formula  symmetry  case  theory  remark  result
LaIrCo2  R-3m  on the lattice of LaFeCo2  DFT-r2SCAN  -  lowest zone-centre optic mode frequency (negative when imaginary) 48.35 cm-1
triclinic As1 In3 Te4 Zn1  No. 1  -  PET-OMat-S+D3(BJ) (machine-learned potential)  -  lowest zone-centre optic mode frequency (negative when imaginary) 51.38 cm-1
ZnMoN2  P63mc  +3% biaxial strain in the (10-10) plane  optB86b-vdW  -  electronic DOS in a window of about ±0.2 eV centered on the Fermi energy 0.050 states/eV per atom
rhombohedral Al3 In1 N1 Sb3  No. 160  -  PET-OMat-S (machine-learned potential)  doubtful: the cell is unstable against strain in DFT  VRH shear modulus G 23.65 GPa; VRH-averaged elastic modulus E 62.09 GPa; elastic tensor component C11 98.23 GPa; elastic tensor component C12 47.39 GPa; elastic tensor component C13 32.19 GPa; elastic tensor component C33 82.73 GPa
trigonal C3 Hf1 V2  No. 164  -  DFT-r2SCAN  -  formation energy from the elements -0.69 eV atom⁻¹
cubic Al1 Pt3  No. 221  -  optB86b-vdW  -  cell volume per atom 14.8 Å^3/atom
rhombohedral Co1 O6 Sn2 Zn1  No. 146  -  HISS  -  lowest zone-centre optic mode frequency (negative when imaginary) 128.1 cm-1
tetragonal In3 Na1 P2 Te2  No. 115  -3% biaxial strain in the (001) plane, other dimensions held  DFT-PBEsol  without LO-TO splitting  highest Γ-point phonon frequency 328 cm-1
tetragonal I1 K2 N3  No. 127  -  DFT-HSE06  -  computed minimum direct band gap 5.210 eV
orthorhombic Ag3 Bi1  No. 59  -  MACE-MPA-0 (machine-learned potential)  -  VRH shear modulus G 11.93 GPa; VRH-averaged elastic modulus E 33.60 GPa; highest zone-center phonon frequency of the computed cell 121.4 cm-1; νH 0.409; polycrystalline longitudinal elastic wave velocity vl 2.739 km/s; transverse elastic wave velocity in the polycrystal 1.076 km/s
Fe7Al2  P-3m1  -  optB88-vdW  -  electronic DOS in a window of about ±0.2 eV centered on the Fermi energy 0.856 states/eV per atom; spin polarisation in the vicinity of the Fermi level -21.92 %; maximum site-projected spin moment 2.336 Bohr magnetons
monoclinic Ag2 Cr1 S4 Ti1  No. 10  -  r2SCAN+SOC  doubtful  magnetization M 0.25 μB per atom